Calculated properties

gallium monophosphide, technetium incorporated on the gallium sublattice, total magnetic moment 0 μB for q = 0 and 1 μB for q = -1
functional: DD-r2SCAN
remark: such values missed their lab check
photon energy of vertical emission on electron capture at charge 0, if radiative: 0.45 eV
vertical photoionization energy for electron emission from charge state -1: 0.81 eV
vertical emission energy for radiative hole capture at charge state -1: 1.54 eV
optical ionization energy (vertical) for hole detrapping from charge 0: 1.90 eV

beta-Ga2O3 (space group C2/m), interstitial N, net spin 2 μB at charge +1 and 1 μB at charge 0, in a metastable form at charge +1
functional: HSE06
remark: such energies were too low in their lab check
photon energy of vertical emission on electron capture at charge +1, if radiative: 0.56 eV
vertical photoionization energy for electron emission from charge state 0: 3.42 eV

monoclinic hafnium(IV) oxide, vanadium incorporated on the hafnium sublattice, total magnetic moment 0 μB for q = +1 and 1 μB for q = 0
functional: HSE06
remark: such energies were too low in their lab check
photon energy of vertical emission on electron capture at charge +1, if radiative: 2.91 eV
vertical photoionization energy for electron emission from charge state 0: 5.12 eV

alpha-quartz silicon(IV) oxide (space group P3_221, No. 154), carbon incorporated on the oxygen sublattice, total magnetic moment 2 μB for q = 0 and 1 μB for q = -1
functional: HISS
remark: such values missed their lab check
photon energy of vertical emission on electron capture at charge 0, if radiative: 1.67 eV
vertical photoionization energy for electron emission from charge state -1: 4.35 eV
vertical emission energy for radiative hole capture at charge state -1: 4.63 eV
optical ionization energy (vertical) for hole detrapping from charge 0: 7.31 eV

InGaZnO4 (space group P2/m), Li on Zn's site next to a vacancy of In, with its cations ordered, on the In site with 6 O neighbours at a mean 2.19 Å, net spin 1 μB at charge -1 and 2 μB at charge -2, in a metastable form at charge -1
functional: HSE06
remark: may be a broken-symmetry spin state; one charge is never the lowest (negative U); such energies were too low in their lab check
photon energy of vertical emission on electron capture at charge -1, if radiative: 0.91 eV
optical ionization energy (vertical) for hole detrapping from charge -1: 2.11 eV

m-zirconium(IV) oxide, rhenium incorporated on the zirconium sublattice, μ_tot(q = -1) = 2 μB, μ_tot(q = -2) = 1 μB, q = -2 in a metastable atomic configuration
functional: DD-r2SCAN
remark: one charge is never the lowest (negative U); a lower electronic state was found; the host also self-traps holes; such values missed their lab check
vertical emission energy for radiative hole capture at charge state -2: 4.10 eV

elemental silicon, selenium substitutional adjacent to oxygen in an interstitial position, total magnetic moment 1 μB for q = +1 and 0 μB for q = 0
functional: r2SCAN
remark: such energies were too low in their lab check
photon energy of vertical emission on electron capture at charge +1, if radiative: 0.13 eV
vertical photoionization energy for electron emission from charge state 0: 0.16 eV
vertical emission energy for radiative hole capture at charge state 0: 0.61 eV
optical ionization energy (vertical) for hole detrapping from charge +1: 0.64 eV

4H-carborundum, cobalt in an interstitial position, μ_tot(q = +1) = 2 μB, μ_tot(q = 0) = 1 μB, q = +1 in a metastable atomic configuration
functional: r2SCAN
remark: one charge is never the lowest (negative U); such energies were too low in their lab check
photon energy of vertical emission on electron capture at charge +1, if radiative: 1.21 eV
vertical photoionization energy for electron emission from charge state 0: 2.06 eV
vertical emission energy for radiative hole capture at charge state 0: 0.55 eV
optical ionization energy (vertical) for hole detrapping from charge +1: 1.39 eV

β-trisilicon tetranitride, nitrogen self-interstitial, μ_tot(q = -2) = 1 μB, μ_tot(q = -3) = 0 μB, q = -3 in a metastable atomic configuration
functional: r2SCAN
remark: one charge is never the lowest (negative U); such energies were too low in their lab check
photon energy of vertical emission on electron capture at charge -2, if radiative: 0.25 eV
vertical photoionization energy for electron emission from charge state -3: 3.77 eV
vertical emission energy for radiative hole capture at charge state -3: 1.22 eV
optical ionization energy (vertical) for hole detrapping from charge -2: 4.74 eV

gallium mononitride, cadmium incorporated on the gallium sublattice adjacent to silicon incorporated on the gallium sublattice, total magnetic moment 1 μB for q = +1 and 0 μB for q = 0
functional: DD-r2SCAN
remark: such values missed their lab check
photon energy of vertical emission on electron capture at charge +1, if radiative: 2.80 eV
optical ionization energy (vertical) for hole detrapping from charge +1: 0.89 eV

germanium, platinum substitutional, total magnetic moment 1 μB for q = +1 and 0 μB for q = 0
functional: HSE06
remark: the spin is unsure; such energies were too low in their lab check
photon energy of vertical emission on electron capture at charge +1, if radiative: 0.64 eV
optical ionization energy (vertical) for hole detrapping from charge +1: 0.16 eV

rutile titanium(IV) oxide (space group P4_2/mnm, No. 136), silver incorporated on the titanium sublattice, μ_tot(q = -1) = 0 μB, μ_tot(q = -2) = 1 μB, q = -2 in a metastable atomic configuration
functional: HISS
remark: the spin is unsure; a lower electronic state was found; depends on the cell's size; the host also self-traps holes; such values missed their lab check
vertical emission energy for radiative hole capture at charge state -2: 0.30 eV
optical ionization energy (vertical) for hole detrapping from charge -1: 2.78 eV

wurtzite ZnO (space group P63mc), N on O's site, net spin 1 μB at charge 0 and 0 μB at charge -1
functional: HISS
remark: this level is far from its measurements; such values missed their lab check
photon energy of vertical emission on electron capture at charge 0, if radiative: 0.47 eV
vertical photoionization energy for electron emission from charge state -1: 2.31 eV
vertical emission energy for radiative hole capture at charge state -1: 1.15 eV
optical ionization energy (vertical) for hole detrapping from charge 0: 2.99 eV

aluminium nitride, calcium incorporated on the aluminum sublattice, total magnetic moment 1 μB for q = 0 and 0 μB for q = -1
functional: HSE06
remark: such energies were too low in their lab check
photon energy of vertical emission on electron capture at charge 0, if radiative: 3.75 eV
vertical photoionization energy for electron emission from charge state -1: 5.23 eV
vertical emission energy for radiative hole capture at charge state -1: 0.36 eV
optical ionization energy (vertical) for hole detrapping from charge 0: 1.84 eV

zinc-blende InP (space group F-43m), Ir on In's site, net spin 1 μB at charge +1 and 2 μB at charge 0
functional: HISS
remark: the spin is unsure; such values missed their lab check
photon energy of vertical emission on electron capture at charge +1, if radiative: 0.77 eV
vertical photoionization energy for electron emission from charge state 0: 1.19 eV
vertical emission energy for radiative hole capture at charge state 0: 0.54 eV
optical ionization energy (vertical) for hole detrapping from charge +1: 0.96 eV

sapphire (aluminum(III) oxide), cadmium incorporated on the aluminum sublattice, total magnetic moment 1 μB for q = 0 and 0 μB for q = -1
functional: DD-r2SCAN
remark: such values missed their lab check
photon energy of vertical emission on electron capture at charge 0, if radiative: 6.62 eV
vertical photoionization energy for electron emission from charge state -1: 9.09 eV
vertical emission energy for radiative hole capture at charge state -1: 1.06 eV
optical ionization energy (vertical) for hole detrapping from charge 0: 3.53 eV

zincblende boron monoarsenide, cobalt incorporated on the boron sublattice, total magnetic moment 2 μB for q = 0 and 3 μB for q = -1
functional: DD-r2SCAN
remark: such values missed their lab check
photon energy of vertical emission on electron capture at charge 0, if radiative: 1.39 eV
vertical photoionization energy for electron emission from charge state -1: 1.55 eV
vertical emission energy for radiative hole capture at charge state -1: 0.33 eV
optical ionization energy (vertical) for hole detrapping from charge 0: 0.50 eV